Simulation summary

r2SCAN on r2SCAN+rVV10 geometries run on bare Co(0001), reacted SiMe3Cl (split into C2H6Si (on Co), CH3 (on Co) and Cl (on Co)), coverage 1.19 per nm² (remark: other products may be lower) finished: work function Φ of the adsorbate/substrate system = 4.13 eV
optB88-vdW//rev-vdW-DF2 run on H2O adspecies on the Al termination of RuAl(100) (remark: the same calculation in rev-vdW-DF2 missed its lab check on binding energies) finished: Gibbs adsorption energy within the harmonic approximation at 200 °C and 10 Pa = 0.50 eV, Gibbs adsorption energy within the harmonic approximation at 300 °C and 10 Pa = 0.71 eV, Gibbs adsorption energy within the harmonic approximation at 400 °C and 10 Pa = 0.93 eV
HSE06 ΔSCF on r2SCAN+rVV10 geometries run on Si(100)-(2×1):H,OH with one of each on every dimer and all OH along the same edge of the row, O atom (in O3Ru; bonded to Ru, and to 2 Si of the surface; one of 2 alike) of reacted RuO4 (split into O2Ru (on Si) and 2 × O (on Si)), coverage 0.85 per nm² (remark: not checked against measurements; other products may be lower) finished: O 1s CLS vs. Ru-bonded O in gas-phase RuO4 = -3.42 eV
ωB97M-V//r2SCAN+rVV10 with a CCSD(T) cluster correction run on low-cristobalite SiO2(101) with 4.9 single silanol groups per square nanometre, reaction O-Si(nPr)Cl2* + H2O + H2O → O-Si(nPr)Cl(OH)* + HCl + H2O (co-reactant's ligand exchange; following O-H* + Si(nPr)Cl3 → O-Si(nPr)Cl2* + HCl; the grafted Si is bonded to one O of the surface), 1.63 nm² cell (remark: r2SCAN+rVV10 missed its lab check on barriers; a higher saddle may lie on the way; a lower path may exist) finished: activation barrier relative to the adsorbed state = 0.91 eV, ETS − E(separated reactants) = -0.19 eV, energy barrier of the reverse surface reaction, from adsorbed products = 0.78 eV, overall reaction barrier, maximum energy rise from any state to a subsequent state, including product desorption = 1.05 eV
rev-vdW-DF2 run on interstitial H atom beneath the W(110) surface, 1.8 H atoms/nm², most stable site up to 2.15 Å deep finished: maximum atomic displacement d_max in the host = 0.14 Å, host-lattice strain energy = 0.28 eV
r2SCAN+rVV10 run on zinc-blende GaSb [F-43m], Sn on Ga's site finished: Bader charge on Sn for defect charge state q = +1 = 0.38 e
B2GP-PLYP-D3(BJ)//ωB97X-D3(BJ) run on gas-phase dissociative ionization e⁻ + SiF3(OEt) → SiF2(OEt)⁺ + F + 2 e⁻ (remark: not checked against measurements) finished: reaction threshold energy from thermochemistry at 0 K = 14.63 eV
r2SCAN+rVV10 run on M-phase (P21/c) HfO2 (100) film with 6 layers of metal ions and vacuum on both sides, with 2 × (O replaced by NH) on each face per 27 Å² cell (remark: not checked against measurements) finished: average M–NH2 bond length for surface NH2 coordinated to 2 cations = 2.25 Å, average net charge from Bader analysis of surface NH2 attached to 2 metal centers = -0.60 e, average bond length of 2-fold coordinated surface O = 2.00 Å, average Bader charge of surface O_2c = -1.28 e, average bond length of 4-fold coordinated surface O = 2.22 Å, average Bader charge of surface O_4c = -1.38 e
r2SCAN run on wurtzite-type GaN with yttrium substituted on 16.7% of the cation sites, (0001) film at +2% biaxial strain, one quasi-random Ga40Y8N48 cell (remark: not checked against measurements) finished: squared thickness-mode coupling factor k_t² = 8.4 %
HSE06 run on GaN (gallium mononitride), substitutional Si impurity at the N site, charge 0, spin 1/2, about C1 symmetry, nucleus: Si with 4 Ga at 2.22 to 2.31 Å, part of the defect and with the most spin (remark: the isotropic part lacks core polarization) finished: ²⁹Si isotropic hyperfine coupling constant = -1.75 MHz, anisotropic ²⁹Si hyperfine constant b (A∥ = a + 2b) = -61.9 MHz
PBE0-D3(BJ) on r2SCAN+rVV10 geometries run on methylated silica glass (SiCOH) with three Si atoms for every two methyl groups (simulation cell Si27C18O45H54), reaction Si-CH3 + H2O → Si-OH + CH4 of one molecule with one Si-CH3 bond, at one 1.83 Å bond picked for a low transition state, with the attacked Si bonded to 3 O and 1 C, and the leaving C to 3 H and 1 Si at angles of 110°, 111° and 113° to the bond (remark: not checked against measurements; the glass is a bond-switching model) finished: pre-reaction complex (PRC) formation energy from the free gas molecule and the empty glass host = -0.35 eV
transition-state theory with Eckart tunneling on r2SCAN-D4//ωB97X-D3(BJ) run on gas-phase reaction Zn(CH3)2 + CH3OH → Zn(CH3O)(CH3) + CH4 (remark: the same calculation in ωB97M-V missed its lab check on rates) finished: log10 of the bimolecular rate constant in cm³/(molecule·s) at 100 °C (high-pressure limit) = -19.7, log10 of the bimolecular rate constant in cm³/(molecule·s) at 200 °C (high-pressure limit) = -18.4, log10 of the bimolecular rate constant in cm³/(molecule·s) at 300 °C (high-pressure limit) = -17.4, log10 of the bimolecular rate constant in cm³/(molecule·s) at 400 °C (high-pressure limit) = -16.7
r2SCAN run on amorphous InGaZnO4, O atom (neighbours Ga at 1.88 Å (which has 5 O), Zn at 2.10 Å (5 O), In at 2.14 Å (5 O), In at 2.35 Å (5 O); 2.62 Å from the defect) at an O vacancy (charge 0; the missing O was bonded to 3 In and 1 Zn; nearest metals Zn at 1.6 Å, In at 2.0 Å, In at 2.3 Å, In at 2.5 Å and Zn at 3.0 Å) (remark: not checked against measurements; a learned potential made the glass; with the core hole its sign may differ) finished: O 1s binding energy shift in the initial-state approximation, relative to the O mean in the pristine film = 0.22 eV, O 1s binding energy shift in the initial-state approximation, relative to the same atom without the defect = 0.29 eV
PW6B95-D3(BJ)//ωB97X-D3(BJ) (ωB97X-V for some structures) run on addition reaction WOF4 + NH3 → W(NH2)(OH)F4 in the gas phase (remark: not checked against measurements) finished: activation enthalpy at 298 K relative to the separated reactants on the singlet surface = 108.1 kJ mol⁻¹
B2GP-PLYP-D3(BJ)//ωB97X-D3(BJ) run on gas-phase dissociative electron attachment e⁻ + SnMe(vinyl) → SnMe + C2H3⁻ (remark: not checked against measurements) finished: reaction threshold energy from thermochemistry at 0 K = 2.22 eV
rev-vdW-DF2 run on SiF3 on the (211) surface of iridium precovered with 16.4 silicon atoms per nm², 1.09 nm² cell (remark: the surface itself rearranges; the layer rearranges into a lower form than its reference; the layer is metastable) finished: net adsorbate charge (Bader partitioning of the electron density) = -0.20 e, adsorption-induced work function change = 0.24 eV, highest-frequency harmonic mode of the adsorbate = 907 cm⁻¹
HSE06 (relaxed in HSE06) run on interstitial O in amorphous In-Zn oxide (In:Zn = 5:1), at a site where it rests at charge 0 as a peroxide ion, with O bonded to Zn at 1.98 Å, Zn at 2.05 Å, In at 2.22 Å, and O bonded to Zn at 2.01 Å, In at 2.42 Å, In at 2.44 Å (remark: a learned potential made the glass; not checked against measurements, and a related check on crystals missed; the RPA puts such levels lower in energy; one site in one model; includes a lasting rearrangement of the glass) finished: Ec − ε(0/2-) = 0.44 eV
r2SCAN+rVV10 run on HfO2 in the polar orthorhombic Pca2_1 structure with W replacing 12.5% of the cations and 6.25% of the cation sites left empty for charge compensation, stress-free, one quasi-random Hf26W4O64 cell, single domain, axis 1 the long one and 3 along the polarization as counted from fluorite (remark: not checked against measurements; uncertain, as one strain is very soft) finished: piezoelectric charge constant d33 = -2.9 pm/V, piezoelectric charge constant d31 = -12.8 pm/V, piezoelectric charge constant d32 = -1.8 pm/V, piezoelectric charge constant d15 = -12.1 pm/V, piezoelectric charge constant d24 = 5.3 pm/V
r2SCAN-D4//ωB97X-D3(BJ) run on RuH2Cl + Cl channel of gas-phase RuH2Cl2 dissociation (remark: not checked against measurements; a species has a lower, rearranged form) finished: bond cleavage energy at 0 K = 4.06 eV
B2GP-PLYP-D3(BJ)//ωB97X-D3(BJ) run on gas-phase dissociative ionization e⁻ + MgEt(NH2) → MgEt + NH2⁺ + 2 e⁻ (remark: not checked against measurements) finished: reaction threshold energy from thermochemistry at 0 K = 14.61 eV
HSE06 + transition-state theory with a kT/h prefactor run on an O vacancy near the interface of amorphous Al2O3 on amorphous InGaZnO4, 1.6 Å into the amorphous InGaZnO4 from interface 2, total charge +1, reaction: H in the O vacancy → the vacancy + H on a nearby anion (remark: one path at one site in one model; not checked against measurements) finished: log10 kf (kf in s⁻¹, ZPE-corrected) at 125 °C = -6.0, log10 kf (kf in s⁻¹, ZPE-corrected) at 400 °C = 1.9
RPBE//rev-vdW-DF2 run on adsorbed CuCl on the aluminum-terminated (001) surface of θ-phase CuAl2 already carrying 3.4 CH3CH(CH2)CH3 per square nanometer, 1.46 nm² cell (remark: the same calculation in rev-vdW-DF2 missed its lab check on clean surfaces; the surface itself rearranges; an adsorbed state may be short-lived) finished: ΔE_ads relative to the clean surface (positive = weaker adsorption) = 0.52 eV
DD-r2SCAN run on beta-trisilicon tetranitride [P6_3/m, no. 176], substitutional P impurity at the Si site neighboring a H interstitial defect, in its lowest form at each charge (remark: not checked against measurements) finished: relaxation volume at charge -2, Fermi level at the top of the valence band = 6.7 Å3, relaxation volume ΔV_rel of the -2 charge state, Fermi energy at the conduction band edge = 2.2 Å3, dE_f/dε_∥ ((001) biaxial strain, tension positive, charge state -2, EF = E_VBM) = -139 meV/%, strain derivative of the defect formation energy for uniaxial stress along [100] (tensile strain positive), charge state -2, EF at the VBM, minimum over defect orientations = -80 meV/%, max ∂E_form/∂ε for [100] uniaxial stress, tension positive, maximum taken over orientations, charge state q = -2, εF = VBM = 23 meV/%
B3LYP-D4/C-PCM run on second TS in the Si-Ge bond-breaking reaction of the SiGe model cluster Si(SiH3)2(OH)-GeH3 with OH⁻(aq), 3 further explicit waters, etchant at 1 mol/L, direct path with no adduct; at this point: H transfer finished: r(Si–Ge_leaving) = 4.101 Å, abs(ν_imag) = 1403 cm⁻¹
HSE06 run on 2H-moly disulfide, substitutional C impurity at the S site neighboring a substitutional Cl impurity at the S site, 2H polytype, at the measured lattice, charge -1, C3v symmetry, local vibrational mode: the 2nd highest of 2 finished: harmonic frequency = 619 cm⁻¹
RPBE//rev-vdW-DF2 run on CO2 on the (0001) surface of ruthenium precovered with 5.9 oxygen atoms per nm², 1.02 nm² cell (remark: the same calculation in rev-vdW-DF2 missed its lab check on clean surfaces) finished: binding energy to the surface (negative if bound) = 0.16 eV
unimolecular rate theory on CCSD(T)//PBE0-D3(BJ) run on gaseous MoO2I, 10 Pa in 100 Pa of N2 (remark: the same calculation in ωB97M-V missed its lab check on main-group rates; a large T1 diagnostic) finished: log₁₀ k_uni,tot (s⁻¹), upper bound for one-step decomposition at T = 100 °C = -30.6, log₁₀ k_uni,tot (s⁻¹), upper bound for one-step decomposition at T = 200 °C = -21.6, log₁₀ k_uni,tot (s⁻¹), upper bound for one-step decomposition at T = 300 °C = -15.8, log₁₀ k_uni,tot (s⁻¹), upper bound for one-step decomposition at T = 400 °C = -11.8
RPBE ΔSCF on r2SCAN+rVV10 geometries run on clean Cu(111), C atom (bonded to H and 2 C; one of 5 alike) of intact adsorbed aniline, coverage 1.14 per nm² (remark: not checked against measurements) finished: C 1s BE shift from C coordinated to H and 2 C in gaseous aniline (bonds to heavy atoms 1.39 and 1.40 Å), aligned to the vacuum level by adding the WF of the adsorbate-free surface = -0.62 eV
HSE06+rVV10 on r2SCAN+rVV10 geometries run on single Li atom on freestanding 1T-HfSe2 monolayer with one Se vacancy in the top Se layer (remark: not checked against measurements; may not be converged; a trap on the path costs more to leave) finished: energy barrier for penetration through the sheet from above, measured from the landing site = 1.55 eV, Ea for penetration of the sheet from below, from the landing site = 1.68 eV
r2SCAN+rVV10 run on pristine α-Al2O3(0001), Zr atom (bonded to 3 N and C, and to 3 O of the surface) of intact adsorbed ZrCp(NMe2)3, coverage 0.73 per nm² (remark: partly dissociated, with a bond stretched by over 18%; at best metastable, as a reacted form is lower) finished: distance from Zr to its nearest bonded N neighbour = 2.03 Å, longest Zr–N bond length = 2.45 Å, interatomic distance between bonded Zr and C atoms = 2.56 Å, distance from Zr to the nearest surface O atom = 2.11 Å, longest Zr–O(surf) bond length = 2.72 Å, height relative to the topmost heavy atom of the surface before adsorption = 1.8 Å
HSE06 run on (001)Si/Si4O5N2 structure, added F atom (bonded to 1 Si at 1.60 Å; 4.1 Å into the amorphous Si4O5N2 from the interface) at a Si dangling bond (backed by two N and one O) with added F (charge 0; 4.1 Å into the amorphous Si4O5N2 from the interface) in a stack (remark: one small model of the interface) finished: IAO partial charge on F in the ground state = -0.55 e
r2SCAN+rVV10 run on Pd adatom on a free-standing 1T-HfSe2 monolayer with a nearest-neighbour Se divacancy across the layer, one vacancy in the top and one in the bottom face, at the transition state for passing through finished: perpendicular distance from the mid-plane of the sheet = 0.23 Å, Bader charge on the Pd atom = -0.89 e, site-projected moment of Pd (Hirshfeld scheme) = 0.01 μB, total magnetization = 0 μB, nearest-neighbour Pd–Hf distance = 2.53 Å, E_def of the sheet = 0.32 eV